Calculated properties

## magnesium oxide, (N_O + Ga_Mg) complex, charge +1, spin 1/2, about C2v symmetry, nucleus: O with 1 Ga at 2.06 Å and 5 Mg at 2.11 to 2.18 Å, 2.88 Å from the atom with the most spin, mean of 4 alike
PBEsol on HSE06 geometries results
¹⁷O Fermi contact term: 0.65 MHz
electron–nuclear dipolar coupling constant T for ¹⁷O (A∥ = A_iso + 2T): -2.72 MHz
eQV_zz/h at the ¹⁷O nucleus: -2.22 MHz
Voronoi spin population of the atom: 0.014 electrons

## ferroelectric orthorhombic hafnium oxide, (Ti_Hf + C_O) complex, charge +1, spin 1/2, on the O site with 3 Hf at a mean 2.10 Å, about C1 symmetry, nucleus: O with 1 C at 1.41 Å, 2 Hf at 2.18 to 2.42 Å and 1 Ti at 2.20 Å, 1.41 Å from the atom with the most spin
r2SCAN on HSE06 geometries results
remark: this charge is never the stable one; the electron may be partly the host's own; in a test radical the isotropic part was over 25% off the all-electron value
¹⁷O Fermi contact term: -19.7 MHz
electron–nuclear dipolar coupling constant T for ¹⁷O (A∥ = A_iso + 2T): -13.2 MHz

## rutile tin dioxide, Co_Sn defect, charge 0, spin 1/2, about D2h symmetry, nucleus: O with 1 Co at 1.92 Å and 2 Sn at 2.11 Å, 1.92 Å from the atom with the most spin, mean of 2 alike
DD-PBE0 on HSE06 geometries results
¹⁷O Fermi contact term: -2.11 MHz
electron–nuclear dipolar coupling constant T for ¹⁷O (A∥ = A_iso + 2T): -11.9 MHz
eQV_zz/h at the ¹⁷O nucleus: 7.47 MHz
Voronoi spin population of the atom: 0.006 electrons

## monoclinic zirconia, Os_Zr defect, charge 0, spin 1, about C1 symmetry, nucleus: O with 3 Zr at 2.07 to 2.15 Å, 2.81 Å from the atom with the most spin
r2SCAN on HSE06 geometries results
remark: in a test radical the isotropic part was over 25% off the all-electron value
¹⁷O Fermi contact term: -8.26 MHz
electron–nuclear dipolar coupling constant T for ¹⁷O (A∥ = A_iso + 2T): -2.27 MHz

## α-alumina (R-3c, #167), Ca_Al defect, charge 0, spin 1/2, about C1 symmetry, nucleus: O with 4 Al at 1.84 to 1.98 Å, 4.92 Å from the atom with the most spin
DFT-HSE06 results
¹⁷O Fermi contact term: -3.13 MHz
electron–nuclear dipolar coupling constant T for ¹⁷O (A∥ = A_iso + 2T): -3.87 MHz
eQV_zz/h at the ¹⁷O nucleus: 2.22 MHz
quadrupolar asymmetry parameter η_Q: 0.63
Voronoi spin population of the atom: 0.021 electrons
s-orbital spin population in the atom's PAW sphere: 0.001 electrons

## α-quartz silica (P3221, #154), (Sn_Si + Al_Si) complex, charge 0, spin 1/2, about C1 symmetry, nucleus: O with 1 Si at 1.61 Å and 1 Al at 1.71 Å, 2.52 Å from the atom with the most spin
DFT-HSE06 results
remark: HSE06, which gave the structure, may spread the hole too far
¹⁷O Fermi contact term: -24.3 MHz
electron–nuclear dipolar coupling constant T for ¹⁷O (A∥ = A_iso + 2T): -30.1 MHz
eQV_zz/h at the ¹⁷O nucleus: 3.18 MHz
quadrupolar asymmetry parameter η_Q: 0.79
Voronoi spin population of the atom: 0.178 electrons
s-orbital spin population in the atom's PAW sphere: 0.004 electrons

## hexagonal La2O3 (P-3m1), Y on La's site, charge +1, spin 1/2, about C1 symmetry, nucleus: O with 5 La at 2.77 to 2.85 Å, 1 Y at 2.92 Å and 6 O at 2.96 to 3.14 Å, with the most spin
DFT-HSE06 results
¹⁷O Fermi contact term: -36.9 MHz
electron–nuclear dipolar coupling constant T for ¹⁷O (A∥ = A_iso + 2T): -121 MHz
eQV_zz/h at the ¹⁷O nucleus: -15.7 MHz
quadrupolar asymmetry parameter η_Q: 0.03
Voronoi spin population of the atom: 0.856 electrons
s-orbital spin population in the atom's PAW sphere: 0.011 electrons

## HfSiO4 (I41/amd), Si on Hf's site next to interstitial H, charge 0, spin 1/2, about C1 symmetry, nucleus: O with 1 Si at 1.61 Å and 1 Hf at 2.05 Å, 2.47 Å from the atom with the most spin
r2SCAN on HSE06 geometries results
remark: this charge is never the stable one; in a test radical the isotropic part was over 25% off the all-electron value
¹⁷O Fermi contact term: -29.5 MHz
electron–nuclear dipolar coupling constant T for ¹⁷O (A∥ = A_iso + 2T): -6.20 MHz

## wurtzite ZnO (P63mc), Cu on Zn's site next to S on O's site, charge +1, spin 1, about Cs symmetry, nucleus: O with 1 Cu at 1.88 Å and 3 Zn at 1.98 to 2.02 Å, 1.88 Å from the atom with the most spin, mean of 2 alike
r2SCAN on HSE06 geometries results
remark: another electronic state than HSE06's; in a test radical the isotropic part was over 25% off the all-electron value
¹⁷O Fermi contact term: -16.9 MHz
electron–nuclear dipolar coupling constant T for ¹⁷O (A∥ = A_iso + 2T): -9.09 MHz

## rutile titanium dioxide, Os_Ti defect, charge -1, spin 1/2, about C2h symmetry, nucleus: O with 3 Ti at 1.95 to 1.96 Å, 4.09 Å from the atom with the most spin, mean of 4 alike
PBEsol on HSE06 geometries results
¹⁷O Fermi contact term: -0.06 MHz
electron–nuclear dipolar coupling constant T for ¹⁷O (A∥ = A_iso + 2T): -0.47 MHz
eQV_zz/h at the ¹⁷O nucleus: 1.01 MHz
Voronoi spin population of the atom: 0.003 electrons

## β-gallium oxide, (Zn_Ga + S_O) complex, charge 0, spin 1/2, on the Ga site with 4 O at a mean 1.84 Å and the O site with 3 Ga at a mean 1.91 Å, about Cs symmetry, nucleus: O with 2 Ga at 1.81 to 1.87 Å and 1 Zn at 1.87 Å, 3.02 Å from the atom with the most spin, mean of 2 alike
PBEsol on HSE06 geometries results
remark: this charge is never the stable one
¹⁷O Fermi contact term: -6.59 MHz
electron–nuclear dipolar coupling constant T for ¹⁷O (A∥ = A_iso + 2T): -8.96 MHz
eQV_zz/h at the ¹⁷O nucleus: 5.75 MHz
Voronoi spin population of the atom: 0.055 electrons

## HZO (Pc, #7), Sb_Hf defect, polar orthorhombic phase, Hf and Zr in alternate (001) planes, charge 0, spin 1/2, about C1 symmetry, nucleus: O with 1 Hf at 2.06 Å, 1 Sb at 2.08 Å and 1 Zr at 2.19 Å, 2.08 Å from the atom with the most spin
DD-PBE0 on HSE06 geometries results
remark: this charge is never the stable one
¹⁷O Fermi contact term: -37.8 MHz
electron–nuclear dipolar coupling constant T for ¹⁷O (A∥ = A_iso + 2T): -11.1 MHz
eQV_zz/h at the ¹⁷O nucleus: -3.66 MHz
Voronoi spin population of the atom: 0.068 electrons

## cubic Y2O3 (Ia-3), Ca on Y's site next to Ca on Y's site, charge -1, spin 1/2, on the Y site with 6 O at a mean 2.28 Å and the Y site with 6 O at a mean 2.28 Å, about C1 symmetry, nucleus: O with 4 Y at 2.25 to 2.37 Å, 2.89 Å from the atom with the most spin
r2SCAN on HSE06 geometries results
remark: this charge is never the stable one; in a test radical the isotropic part was over 25% off the all-electron value
¹⁷O Fermi contact term: -14.7 MHz
electron–nuclear dipolar coupling constant T for ¹⁷O (A∥ = A_iso + 2T): -13.5 MHz